Relaxed structures from a DFT study of Be on Ga's site at the Ga core of the Lomer edge dislocation in GaAs (F-43m)

They can include metastable forms and reference structures, such as a clean host or a free molecule. Learned potentials proposed many of the starting structures, and made any amorphous part.

The defect in the dipole's cell (As280BeGa279, charge +1), relaxed in r2SCAN:
560
Lattice="19.9079 -20.1493 -2.0116 19.9108 20.1493 1.9971 0 0 16.0337" pbc="T T T"
As 10.619 -5.256 -0.138
Ga 19.945 -18 -0.008
As 22.041 -16.566 -0.01
As 18.07 -16.505 -0.009
Ga 24.436 -12.291 -0.011
Ga 20.443 -12.247 -0.01
Ga 16.546 -12.13 -0.008
Ga 12.632 -11.964 -0.006
As 26.515 -10.891 -0.01
As 22.459 -10.815 -0.011
As 10.618 -10.657 -0.006
As 14.638 -10.663 -0.01
As 18.535 -10.747 -0.01
Ga 8.667 -6.62 -0.013
Ga 12.559 -6.623 -0.021
Ga 16.503 -6.552 -0.011
Ga 20.378 -6.474 -0.01
Ga 24.386 -6.47 -0.01
Ga 28.472 -6.382 -0.01
Ga 32.581 -6.382 -0.01
As 6.725 -5.216 -0.008
As 14.505 -5.217 -0.015
As 18.365 -5.033 -0.008
As 22.327 -5.026 -0.008
As 26.363 -4.975 -0.009
As 34.69 -4.976 -0.011
As 30.527 -4.856 -0.01
Ga 9.382 -1.295 -0.035
Ga 11.826 -1.3 -0.031
Ga 5.541 -0.825 -0.001
Ga 15.683 -0.827 -0.006
Ga 1.531 -0.741 0
Ga 19.7 -0.742 -0.006
Ga 23.737 -0.696 -0.008
Ga 37.317 -0.695 -0.013
Ga 27.825 -0.617 -0.009
Ga 33.23 -0.616 -0.012
Ga 10.604 -4.064 1.945
As 19.546 -19.4 1.997
Ga 18.29 -15.089 1.996
Ga 22.258 -15.143 1.994
As 20.329 -13.67 1.994
As 24.351 -13.747 1.992
As 16.475 -13.507 1.996
Ga 18.537 -9.354 1.994
Ga 22.462 -9.37 1.994
Ga 26.505 -9.4 1.994
Ga 10.616 -9.311 1.997
Ga 14.622 -9.308 1.987
As 8.617 -7.985 1.986
As 12.618 -7.985 1.979
As 16.583 -7.923 1.993
As 20.479 -7.898 1.995
As 24.47 -7.932 1.994
As 28.515 -7.881 1.994
Ga 6.83 -3.863 1.999
Ga 14.389 -3.861 1.988
Ga 18.17 -3.624 1.996
Ga 22.14 -3.595 1.996
Ga 26.228 -3.52 1.995
Ga 34.825 -3.52 1.993
Ga 30.528 -3.362 1.994
As 8.792 -2.528 1.999
As 12.426 -2.531 2.008
As 5.106 -2.215 2.003
As 16.119 -2.215 1.999
As 20.058 -2.146 1.998
As 24.067 -2.115 1.997
As 36.985 -2.114 1.991
As 28.228 -2.02 1.995
As 32.825 -2.02 1.993
Ga 8.184 1.882 1.991
Ga 13.039 1.878 1.993
Ga 4.05 2.094 2.002
Ga 17.179 2.09 1.999
Ga 21.197 2.147 1.998
Ga 25.135 2.211 1.998
Ga 35.921 2.212 1.99
Ga 28.795 2.689 1.994
Ga 32.26 2.69 1.993
As 10.615 3.086 1.999
As 6.244 3.449 1.996
As 14.985 3.443 1.999
As 19.099 3.579 2.001
As 23.073 3.642 1.999
As 26.772 3.942 1.996
As 34.282 3.943 1.991
As 30.527 4.287 1.994
Ga 8.602 7.708 2.001
Ga 12.632 7.708 2.001
Ga 16.704 7.855 2.002
Ga 20.699 7.899 2.001
Ga 24.598 8.019 1.998
Ga 28.514 8.184 1.995
As 10.617 9.234 2.001
As 14.628 9.257 2.002
As 18.683 9.329 2.002
As 22.608 9.4 2
As 26.508 9.487 1.996
Ga 24.637 13.596 1.999
Ga 16.759 13.678 2.001
Ga 20.765 13.674 2
As 18.816 15.123 1.999
As 22.777 15.115 1.998
Ga 19.944 -17.999 4.001
As 22.04 -16.565 3.999
As 18.069 -16.504 4
Ga 24.437 -12.293 3.997
Ga 20.443 -12.248 3.998
Ga 16.544 -12.127 3.998
Ga 12.632 -11.964 4.002
As 26.515 -10.892 3.998
As 22.459 -10.817 3.997
As 10.617 -10.656 4.002
As 14.635 -10.657 3.994
As 18.535 -10.747 3.999
Ga 8.626 -6.665 4.003
Ga 12.599 -6.665 3.995
Ga 16.508 -6.557 3.998
Ga 20.38 -6.476 3.999
Ga 24.387 -6.471 3.999
Ga 28.473 -6.382 3.998
Ga 32.581 -6.383 3.998
As 10.615 -5.353 3.99
As 6.718 -5.22 4.007
As 14.509 -5.219 3.999
As 18.368 -5.035 4.001
As 22.328 -5.026 4
As 26.363 -4.976 3.999
As 34.689 -4.976 3.997
As 30.527 -4.856 3.998
Ga 9.391 -1.256 4.003
Ga 11.826 -1.256 4.007
Ga 5.54 -0.828 4.007
Ga 15.684 -0.828 4.003
Ga 1.53 -0.741 4.008
Ga 19.701 -0.742 4.003
Ga 23.737 -0.696 4.001
Ga 37.316 -0.695 3.995
Ga 27.826 -0.617 4
Ga 33.229 -0.616 3.997
As 7.742 0.512 4.002
As 13.484 0.508 4.007
As 3.668 0.693 4.007
As 17.561 0.69 4.005
As 21.594 0.748 4.003
As 25.629 0.823 4.002
As 35.425 0.825 3.994
As 29.284 1.352 3.999
As 31.771 1.352 3.998
Ga 10.616 4.618 4.003
Ga 6.407 4.896 4.002
Ga 14.822 4.891 4.004
Ga 18.882 5.003 4.005
Ga 22.854 5.058 4.003
Ga 26.683 5.315 4
Ga 34.372 5.316 3.995
Ga 30.528 5.588 3.998
As 8.584 6.201 4.004
As 12.649 6.2 4.005
As 16.789 6.397 4.006
As 20.813 6.475 4.005
As 24.669 6.641 4.002
As 28.519 6.849 3.999
As 32.536 6.85 3.995
Ga 10.618 10.74 4.006
Ga 14.639 10.748 4.006
Ga 18.68 10.777 4.006
Ga 22.605 10.793 4.004
Ga 26.52 10.841 3.994
As 16.673 12.216 4.005
As 20.663 12.248 4.004
As 24.56 12.225 4.002
As 12.63 12.268 4.006
Ga 22.968 16.525 4.003
Ga 19.003 16.554 4.003
As 21.082 18.004 4.001
As 19.547 -19.4 6.005
Ga 18.288 -15.086 6.004
Ga 22.257 -15.143 6.003
As 20.328 -13.67 6.003
As 24.35 -13.747 6.002
As 16.473 -13.503 6.005
Ga 18.539 -9.355 6.003
Ga 22.463 -9.37 6.002
Ga 26.505 -9.4 6.002
Ga 10.616 -9.318 6.009
Ga 14.631 -9.319 6.004
As 8.608 -8.002 6.012
As 12.625 -8.001 6.006
As 16.584 -7.924 6.004
As 20.481 -7.899 6.004
As 24.471 -7.932 6.003
As 28.515 -7.881 6.003
Ga 10.608 -4.038 6.009
Ga 6.83 -3.865 6.014
Ga 14.394 -3.864 6.005
Ga 18.172 -3.625 6.005
Ga 22.142 -3.596 6.005
Ga 26.229 -3.52 6.003
Ga 34.825 -3.52 6.001
Ga 30.528 -3.362 6.002
As 8.783 -2.523 6.008
As 12.439 -2.525 6.013
As 5.107 -2.216 6.012
As 16.121 -2.216 6.008
As 20.059 -2.146 6.006
As 24.067 -2.115 6.005
As 36.985 -2.115 5.999
As 28.228 -2.02 6.004
As 32.825 -2.02 6.001
Ga 8.182 1.895 6.008
Ga 13.042 1.892 6.012
Ga 4.049 2.094 6.011
Ga 17.18 2.091 6.009
Ga 21.198 2.148 6.007
Ga 25.135 2.211 6.006
Ga 35.92 2.213 5.999
Ga 28.795 2.69 6.003
Ga 32.26 2.69 6.002
As 10.615 3.091 6.01
As 14.989 3.449 6.013
As 6.24 3.455 6.008
As 19.1 3.58 6.01
As 23.074 3.644 6.008
As 26.773 3.943 6.004
As 34.281 3.943 6
As 30.527 4.289 6.003
Ga 8.603 7.707 6.01
Ga 12.632 7.707 6.01
Ga 16.703 7.853 6.011
Ga 20.699 7.898 6.009
Ga 24.6 8.021 6.004
Ga 28.513 8.185 6.002
As 10.617 9.233 6.01
As 14.627 9.256 6.01
As 18.682 9.328 6.011
As 22.608 9.4 6.008
As 26.51 9.492 6
Ga 24.631 13.59 6.007
Ga 16.758 13.677 6.009
Ga 20.762 13.672 6.009
As 18.814 15.122 6.007
As 22.773 15.112 6.007
Ga 19.945 -18 8.009
As 22.041 -16.566 8.007
As 18.069 -16.504 8.007
Ga 24.436 -12.291 8.006
Ga 20.443 -12.247 8.007
Ga 16.543 -12.127 8.011
Ga 12.632 -11.964 8.013
As 26.515 -10.891 8.007
As 22.458 -10.815 8.006
As 10.617 -10.656 8.016
As 14.635 -10.657 8.015
As 18.534 -10.747 8.008
Ga 8.627 -6.665 8.021
Ga 12.599 -6.665 8.014
Ga 16.509 -6.557 8.009
Ga 20.381 -6.476 8.008
Ga 24.387 -6.471 8.007
Ga 28.473 -6.382 8.007
Ga 32.581 -6.383 8.007
As 10.614 -5.353 8.029
As 6.718 -5.22 8.02
As 14.51 -5.22 8.013
As 18.368 -5.035 8.01
As 22.329 -5.027 8.009
As 26.363 -4.976 8.007
As 34.689 -4.977 8.006
As 30.527 -4.856 8.007
Ga 9.392 -1.255 8.014
Ga 11.827 -1.258 8.016
Ga 5.542 -0.827 8.017
Ga 15.685 -0.829 8.012
Ga 1.531 -0.741 8.017
Ga 19.702 -0.742 8.011
Ga 23.737 -0.696 8.009
Ga 37.316 -0.695 8.003
Ga 27.826 -0.617 8.008
Ga 33.229 -0.617 8.005
As 7.743 0.513 8.014
As 13.485 0.507 8.019
As 3.669 0.693 8.015
As 17.562 0.69 8.014
As 21.595 0.748 8.011
As 25.629 0.823 8.01
As 35.425 0.824 8.003
As 29.284 1.352 8.007
As 31.771 1.352 8.006
Ga 10.616 4.618 8.017
Ga 6.407 4.896 8.016
Ga 14.822 4.892 8.019
Ga 18.883 5.003 8.014
Ga 22.856 5.061 8.012
Ga 26.683 5.317 8.008
Ga 34.372 5.317 8.004
Ga 30.528 5.59 8.006
As 8.583 6.201 8.015
As 12.649 6.2 8.016
As 16.789 6.397 8.017
As 20.814 6.476 8.014
As 24.671 6.646 8.011
As 28.519 6.852 8.008
As 32.536 6.852 8.004
Ga 10.618 10.74 8.014
Ga 14.639 10.748 8.014
Ga 18.679 10.776 8.015
Ga 22.603 10.792 8.013
Ga 26.511 10.829 8.011
As 16.672 12.215 8.014
As 20.661 12.247 8.013
As 24.557 12.223 8.012
As 12.629 12.268 8.014
Ga 22.968 16.523 8.011
Ga 19.002 16.553 8.012
As 21.083 18.003 8.01
As 19.547 -19.4 10.013
Ga 18.29 -15.089 10.012
Ga 22.257 -15.143 10.011
As 20.328 -13.67 10.011
As 24.35 -13.746 10.01
As 16.475 -13.507 10.013
Ga 18.537 -9.354 10.013
Ga 22.462 -9.369 10.011
Ga 26.505 -9.4 10.011
Ga 10.616 -9.311 10.021
Ga 14.623 -9.308 10.021
As 8.616 -7.985 10.039
As 12.618 -7.985 10.032
As 16.583 -7.923 10.015
As 20.479 -7.898 10.013
As 24.47 -7.931 10.012
As 28.515 -7.88 10.011
Ga 6.832 -3.863 10.03
Ga 14.391 -3.861 10.022
Ga 18.172 -3.625 10.014
Ga 22.141 -3.595 10.013
Ga 26.229 -3.52 10.012
Ga 34.826 -3.52 10.01
Ga 30.528 -3.362 10.011
As 8.792 -2.527 10.015
As 12.427 -2.532 10.02
As 5.109 -2.215 10.021
As 16.121 -2.216 10.017
As 20.059 -2.146 10.015
As 24.067 -2.115 10.013
As 36.985 -2.115 10.008
As 28.228 -2.02 10.012
As 32.826 -2.02 10.009
Ga 8.184 1.883 10.027
Ga 13.04 1.876 10.031
Ga 4.05 2.094 10.02
Ga 17.179 2.09 10.018
Ga 21.197 2.148 10.015
Ga 25.135 2.211 10.014
Ga 35.92 2.213 10.007
Ga 28.795 2.69 10.011
Ga 32.26 2.69 10.01
As 10.615 3.086 10.021
As 6.244 3.45 10.02
As 14.984 3.442 10.026
As 19.099 3.58 10.019
As 23.073 3.644 10.016
As 26.772 3.943 10.012
As 34.281 3.943 10.008
As 30.527 4.288 10.01
Ga 8.602 7.708 10.019
Ga 12.632 7.708 10.02
Ga 16.704 7.855 10.02
Ga 20.7 7.899 10.019
Ga 24.6 8.022 10.018
Ga 28.513 8.185 10.013
As 10.617 9.234 10.019
As 14.627 9.256 10.019
As 18.683 9.329 10.02
As 22.608 9.4 10.018
As 26.51 9.492 10.021
Ga 24.632 13.59 10.018
Ga 16.758 13.677 10.018
Ga 20.762 13.672 10.017
As 18.815 15.122 10.016
As 22.773 15.112 10.016
Ga 10.604 -4.064 10.073
Ga 19.945 -18 12.017
As 22.041 -16.566 12.015
As 18.07 -16.505 12.016
Ga 24.436 -12.29 12.014
Ga 20.443 -12.247 12.015
Ga 16.546 -12.13 12.017
Ga 12.631 -11.964 12.02
As 26.515 -10.891 12.015
As 22.459 -10.815 12.015
As 10.617 -10.657 12.024
As 14.638 -10.663 12.019
As 18.535 -10.747 12.017
Ga 8.668 -6.621 12.038
Ga 12.559 -6.622 12.03
Ga 16.504 -6.552 12.017
Ga 20.378 -6.474 12.017
Ga 24.386 -6.47 12.016
Ga 28.472 -6.382 12.015
Ga 32.581 -6.382 12.015
As 6.726 -5.216 12.035
As 14.505 -5.217 12.027
As 18.366 -5.033 12.019
As 22.327 -5.026 12.017
As 26.363 -4.975 12.016
As 34.69 -4.976 12.014
As 30.527 -4.856 12.015
Ga 5.543 -0.825 12.025
Ga 15.684 -0.828 12.02
Ga 1.532 -0.741 12.025
Ga 19.701 -0.742 12.019
Ga 23.737 -0.696 12.018
Ga 37.317 -0.695 12.012
Ga 27.825 -0.617 12.016
Ga 33.23 -0.616 12.013
As 7.749 0.492 12.029
As 13.478 0.48 12.035
As 3.668 0.693 12.023
As 17.563 0.689 12.022
As 21.595 0.748 12.019
As 25.629 0.823 12.018
As 35.426 0.824 12.011
As 29.284 1.352 12.015
As 31.771 1.352 12.014
Ga 10.616 4.617 12.025
Ga 6.405 4.898 12.022
Ga 14.824 4.894 12.025
Ga 18.883 5.003 12.022
Ga 22.854 5.059 12.021
Ga 26.683 5.315 12.017
Ga 34.372 5.316 12.012
Ga 30.528 5.588 12.015
As 8.584 6.201 12.023
As 12.649 6.2 12.024
As 16.79 6.398 12.025
As 20.813 6.475 12.023
As 24.669 6.641 12.02
As 28.519 6.85 12.017
As 32.536 6.85 12.013
Ga 10.618 10.74 12.023
Ga 14.639 10.749 12.023
Ga 18.681 10.777 12.023
Ga 22.606 10.793 12.023
Ga 26.521 10.841 12.028
As 16.673 12.216 12.022
As 20.663 12.249 12.022
As 24.56 12.225 12.023
As 12.63 12.268 12.023
Ga 22.97 16.525 12.02
Ga 19.004 16.554 12.02
As 21.084 18.004 12.018
Ga 9.381 -1.296 12.054
Ga 11.826 -1.301 12.053
As 10.618 -5.257 12.157
As 19.547 -19.4 14.021
Ga 18.289 -15.089 14.02
Ga 22.258 -15.143 14.02
As 20.329 -13.67 14.019
As 24.35 -13.746 14.018
As 16.475 -13.507 14.021
Ga 18.537 -9.353 14.02
Ga 22.462 -9.369 14.019
Ga 26.505 -9.399 14.019
Ga 10.617 -9.307 14.026
Ga 14.626 -9.313 14.021
As 8.612 -7.989 14.029
As 12.626 -7.992 14.022
As 16.583 -7.923 14.021
As 20.479 -7.898 14.021
As 24.471 -7.931 14.02
As 28.515 -7.88 14.02
Be 10.589 -4.049 14.024
Ga 6.87 -3.834 14.032
Ga 14.346 -3.834 14.022
Ga 18.155 -3.623 14.022
Ga 22.135 -3.595 14.021
Ga 26.227 -3.519 14.02
Ga 34.827 -3.52 14.018
Ga 30.528 -3.362 14.019
As 8.918 -2.656 14.023
As 12.295 -2.665 14.032
As 5.124 -2.212 14.028
As 16.1 -2.215 14.025
As 20.048 -2.147 14.023
As 24.063 -2.115 14.022
As 36.988 -2.115 14.016
As 28.227 -2.02 14.02
As 32.827 -2.02 14.018
Ga 8.178 1.885 14.026
Ga 13.046 1.879 14.028
Ga 4.05 2.094 14.028
Ga 17.18 2.09 14.025
Ga 21.197 2.147 14.024
Ga 25.134 2.211 14.023
Ga 35.92 2.212 14.015
Ga 28.795 2.689 14.019
Ga 32.26 2.69 14.018
As 10.615 3.086 14.027
As 14.987 3.446 14.029
As 6.242 3.453 14.025
As 19.099 3.58 14.027
As 23.073 3.643 14.025
As 26.772 3.942 14.021
As 34.282 3.943 14.017
As 30.527 4.288 14.019
Ga 8.602 7.709 14.027
Ga 12.632 7.708 14.027
Ga 16.705 7.855 14.028
Ga 20.699 7.899 14.027
Ga 24.599 8.019 14.024
Ga 28.514 8.184 14.021
As 10.617 9.234 14.027
As 14.628 9.257 14.027
As 18.683 9.33 14.028
As 22.608 9.4 14.026
As 26.508 9.487 14.026
Ga 24.639 13.596 14.027
Ga 16.76 13.678 14.026
Ga 20.765 13.674 14.026
As 18.817 15.123 14.025
As 22.777 15.115 14.025
As 7.748 0.491 16.021
As 13.477 0.482 16.025
As 3.667 0.693 16.032
As 17.562 0.689 16.03
As 21.594 0.747 16.027
As 25.629 0.823 16.027
As 35.425 0.824 16.019
As 29.284 1.351 16.023
As 31.771 1.352 16.023
Ga 10.616 4.617 16.029
Ga 6.406 4.898 16.029
Ga 14.824 4.894 16.031
Ga 18.883 5.003 16.03
Ga 22.854 5.058 16.029
Ga 26.683 5.315 16.025
Ga 34.373 5.316 16.021
Ga 30.528 5.588 16.023
As 8.584 6.201 16.03
As 12.649 6.2 16.031
As 16.79 6.398 16.032
As 20.813 6.475 16.031
As 24.669 6.641 16.028
As 28.519 6.849 16.025
As 32.536 6.849 16.021
Ga 10.618 10.74 16.031
Ga 14.639 10.749 16.031
Ga 18.681 10.777 16.031
Ga 22.606 10.794 16.03
Ga 26.519 10.838 16.029
As 16.673 12.216 16.031
As 20.664 12.249 16.03
As 24.561 12.226 16.029
As 12.63 12.269 16.031
Ga 22.983 16.527 16.028
Ga 19.008 16.555 16.028
As 21.092 18.003 16.026
